First-principles data

Ti<sub>5</sub>MnRh<sub>4</sub> (P4/mmm)
functional: DFT-HSE06
DOS within ~0.2 eV of E<sub>F</sub>: 0.410 states/eV per atom

ScRh<sub>2</sub>Si<sub>2</sub> (I4/mmm)
functional: DFT-HSE06
DOS within ~0.2 eV of E<sub>F</sub>: 0.298 states/eV per atom

LaCu<sub>2</sub>SnSb (P4/nmm), (110) face, 4.4 Å slab
functional: DFT-HSE06
remark: doubtful
DOS within ~0.2 eV of E<sub>F</sub>: 0.387 states/eV per atom

Ni<sub>2</sub>AuCuSn<sub>4</sub> (P-3m1), (10-10) face, 3.5 Å slab
functional: DFT-HSE06
DOS within ~0.2 eV of E<sub>F</sub>: 0.458 states/eV per atom

Nb<sub>2</sub>Ru, slab model of the (001) surface, ~10 Å thick, outermost Nb replaced by Al
functional: DFT-PBEsol
DOS within ~0.2 eV of E<sub>F</sub>: 0.520 states/eV per atom

Rb<sub>3</sub>As<sub>2</sub> (C2/c), (110) face, 18.9 Å slab
functional: DFT-r2SCAN
DOS within ~0.2 eV of E<sub>F</sub>: 0.989 states/eV per atom

BaAg<sub>2</sub>Ge<sub>2</sub> (I4/mmm), (100) face, 6.8 Å slab
functional: PBEsol+D3(BJ)
DOS within ~0.2 eV of E<sub>F</sub>: 0.443 states/eV per atom

C40 titanium disilicide (P6<sub>2</sub>22), (11-20) face, 8.6 Å slab
functional: r²SCAN-L
DOS within ~0.2 eV of E<sub>F</sub>: 0.535 states/eV per atom

CeCoSb<sub>2</sub> (P4/nmm)
functional: GAM
DOS within ~0.2 eV of E<sub>F</sub>: 1.985 states/eV per atom
spin polarisation near the Fermi level: 63.25 %
largest local magnetic moment (spin contribution): 1.092 Bohr magnetons

VPdTe<sub>4</sub> (Cm)
functional: rVV10
DOS within ~0.2 eV of E<sub>F</sub>: 0.634 states/eV per atom
spin polarisation near the Fermi level: 32.12 %
largest local magnetic moment (spin contribution): 1.114 Bohr magnetons

CaYPt2 (P4/mmm), (110) surface, 7.3 Å film
functional: r²SCAN+SOC
remark: doubtful
DOS within ~0.2 eV of E<sub>F</sub>: 0.545 states/eV per atom

Mg<sub>6</sub>InGa<sub>5</sub> (C2/m), (010) face, 6.4 Å slab
functional: HSEsol
DOS within ~0.2 eV of E<sub>F</sub>: 0.399 states/eV per atom

Mg<sub>4</sub>Pt<sub>5</sub>Al (P4/mmm)
functional: DFT (LDA)
DOS within ~0.2 eV of E<sub>F</sub>: 0.269 states/eV per atom

CaZn<sub>2</sub>AlSi (I-4m2), (100) face, 8.0 Å slab
functional: DFT-PBEsol
remark: doubtful
DOS within ~0.2 eV of E<sub>F</sub>: 0.380 states/eV per atom

NbMo (Fd-3m)
functional: optPBE-vdW
DOS within ~0.2 eV of E<sub>F</sub>: 0.652 states/eV per atom
mean Fermi velocity ⟨v<sub>F</sub>⟩: 7.709 10⁵ m/s

Mg8Ag6Sn, (10-11) film, about 13 Å thick (on the ordered crystal's own axes)
functional: HSE12s
DOS within ~0.2 eV of E<sub>F</sub>: 0.363 states/eV per atom

YCuIn (P-62m), (10-10) face, 6.4 Å slab
functional: DFT-r2SCAN
DOS within ~0.2 eV of E<sub>F</sub>: 1.018 states/eV per atom

Cu<sub>3</sub>Al (P6<sub>3</sub>/mmc)
functional: optB86b-vdW
DOS within ~0.2 eV of E<sub>F</sub>: 0.308 states/eV per atom

Fe6Co (I4/mmm)
functional: BEEF-vdW
DOS within ~0.2 eV of E<sub>F</sub>: 0.752 states/eV per atom
spin polarisation near the Fermi level: 31.74 %
largest local magnetic moment (spin contribution): 2.570 Bohr magnetons

La<sub>3</sub>ZnN (R-3c)
functional: DFT-r2SCAN
DOS within ~0.2 eV of E<sub>F</sub>: 0.422 states/eV per atom

La<sub>3</sub>Zn<sub>2</sub>Sn<sub>2</sub> (Immm), (100) face, 8.9 Å slab
functional: DFT-HSE06
DOS within ~0.2 eV of E<sub>F</sub>: 0.803 states/eV per atom

Ti<sub>2</sub>RuCoSi<sub>2</sub> (Pmn2<sub>1</sub>), (100) face, 7.6 Å slab
functional: BEEF-vdW
DOS within ~0.2 eV of E<sub>F</sub>: 0.868 states/eV per atom

La4Y4Sc (I4/mmm), (101) surface, 9.1 Å film
functional: PBEsol+SOC
DOS within ~0.2 eV of E<sub>F</sub>: 2.052 states/eV per atom

Ag<sub>6</sub>Cu (R-3), (11-20) face, 7.5 Å slab
functional: DFT-r2SCAN
remark: doubtful
DOS within ~0.2 eV of E<sub>F</sub>: 0.253 states/eV per atom

CoPdP (P4/nmm), (100) face, 8.9 Å slab
functional: TM
DOS within ~0.2 eV of E<sub>F</sub>: 0.538 states/eV per atom

Nb<sub>2</sub>Mo<sub>3</sub> (C2/m), (100) face, 19.4 Å slab
functional: DFT-PBEsol
DOS within ~0.2 eV of E<sub>F</sub>: 0.633 states/eV per atom

Mg<sub>6</sub>PtGa<sub>2</sub> (P-62m)
functional: rev-vdW-DF2
remark: doubtful
DOS within ~0.2 eV of E<sub>F</sub>: 0.329 states/eV per atom

BaPtGe<sub>3</sub> (I4mm), (100) face, 4.6 Å slab
functional: r²SCAN+SOC
DOS within ~0.2 eV of E<sub>F</sub>: 0.630 states/eV per atom

YNi<sub>2</sub>Cu<sub>4</sub> (I4/mmm)
functional: DFT-HSE06
DOS within ~0.2 eV of E<sub>F</sub>: 0.328 states/eV per atom

HfPdAgAl (F-43m), (110) face, 11.4 Å slab
functional: DFT-HSE06
DOS within ~0.2 eV of E<sub>F</sub>: 0.382 states/eV per atom

MgB (R-3m)
functional: vdW-DF3-opt1
DOS within ~0.2 eV of E<sub>F</sub>: 0.227 states/eV per atom
mean Fermi velocity ⟨v<sub>F</sub>⟩: 7.002 10⁵ m/s

CsCl-type CaPd (Pm-3m), (110) face, 14.7 Å slab
functional: r²SCAN-L
DOS within ~0.2 eV of E<sub>F</sub>: 0.383 states/eV per atom